Computed values

- TaPd4Au4 (I4/mmm): r2SCAN bare plasma frequency ω<sub>pl</sub> 3.98 eV, RMS Fermi velocity 5.74 ×10⁵ m/s, ρ<sub>0</sub> × λ 20.3 ×10⁻¹⁶ Ω m², lowest Drude plasma frequency 3.90 eV, highest plasma frequency ω<sub>p</sub> in any direction 4.14 eV, product of bulk resistivity and mean free path (ρ<sub>0λ</sub>) along the optimal axis 19.7 ×10⁻¹⁶ Ω m²
- SrCo<sub>4</sub>Ge<sub>6</sub> (I-42m, no. 121): r2SCAN bare plasma frequency ω<sub>pl</sub> 2.49 eV, RMS Fermi velocity 3.07 ×10⁵ m/s, ρ<sub>0</sub> × λ 27.1 ×10⁻¹⁶ Ω m², lowest Drude plasma frequency 1.51 eV, highest plasma frequency ω<sub>p</sub> in any direction 2.86 eV, product of bulk resistivity and mean free path (ρ<sub>0λ</sub>) along the optimal axis 21.2 ×10⁻¹⁶ Ω m²
- MgGaF<sub>6</sub> (Fm-3m, no. 225): r2SCAN bare plasma frequency ω<sub>pl</sub> 1.52 eV, RMS Fermi velocity 1.37 ×10⁵ m/s, ρ<sub>0</sub> × λ 30.2 ×10⁻¹⁶ Ω m², spin polarization of the current -100 %
- Cu<sub>3</sub>Pd<sub>4</sub>O<sub>12</sub> (Im-3, no. 204): r2SCAN bare plasma frequency ω<sub>pl</sub> 2.20 eV, RMS Fermi velocity 2.17 ×10⁵ m/s, ρ<sub>0</sub> × λ 25.6 ×10⁻¹⁶ Ω m²
- MnRhO<sub>4</sub> (P2<sub>1</sub>/c, no. 14): r²SCAN+U bare plasma frequency ω<sub>pl</sub> 1.03 eV, RMS Fermi velocity 1.83 ×10⁵ m/s, ρ<sub>0</sub> × λ 92.7 ×10⁻¹⁶ Ω m², lowest Drude plasma frequency 0.70 eV, highest plasma frequency ω<sub>p</sub> in any direction 1.27 eV, product of bulk resistivity and mean free path (ρ<sub>0λ</sub>) along the optimal axis 64.6 ×10⁻¹⁶ Ω m²
- Zn<sub>8</sub>Ga<sub>6</sub>Al (R-3, no. 148): r2SCAN bare plasma frequency ω<sub>pl</sub> 6.21 eV, RMS Fermi velocity 9.37 ×10⁵ m/s, ρ<sub>0</sub> × λ 12.7 ×10⁻¹⁶ Ω m², lowest Drude plasma frequency 5.96 eV, highest plasma frequency ω<sub>p</sub> in any direction 6.69 eV, product of bulk resistivity and mean free path (ρ<sub>0λ</sub>) along the optimal axis 11.2 ×10⁻¹⁶ Ω m²
- SrMgGa<sub>2</sub>Si (Imm2, no. 44): r2SCAN bare plasma frequency ω<sub>pl</sub> 3.15 eV, RMS Fermi velocity 5.59 ×10⁵ m/s, ρ<sub>0</sub> × λ 29.7 ×10⁻¹⁶ Ω m², lowest Drude plasma frequency 2.62 eV, highest plasma frequency ω<sub>p</sub> in any direction 3.96 eV, product of bulk resistivity and mean free path (ρ<sub>0λ</sub>) along the optimal axis 20.1 ×10⁻¹⁶ Ω m²
- V3W3Cr2 (Immm): r2SCAN bare plasma frequency ω<sub>pl</sub> 5.45 eV, RMS Fermi velocity 5.33 ×10⁵ m/s, ρ<sub>0</sub> × λ 9.62 ×10⁻¹⁶ Ω m², lowest Drude plasma frequency 4.17 eV, highest plasma frequency ω<sub>p</sub> in any direction 6.15 eV, product of bulk resistivity and mean free path (ρ<sub>0λ</sub>) along the optimal axis 7.81 ×10⁻¹⁶ Ω m²